Compound; Case; Functional; Remark; E_TS − E_IS, with the adsorbed reactant as initial state [eV]
Si2Cl6(ads) → SiCl2SiCl3(ads) + Cl(ads) on Si-terminated IrSi(011), axes b < a < c, at an Ir precoverage of 19.1 nm⁻²; 1.57 nm² cell; RPBE//rev-vdW-DF2; "the surface itself rearranges; the saddle is mainly another motion than the bond's breaking; the reactant is unbound in this method, so this means little"; 0.36
cleavage of fluorine from surface-bound AlF2, with AlF and F both staying adsorbed, on NiAl(100) terminated by aluminum; -; optB88-vdW//rev-vdW-DF2; the same calculation in rev-vdW-DF2 missed its lab check; 0.38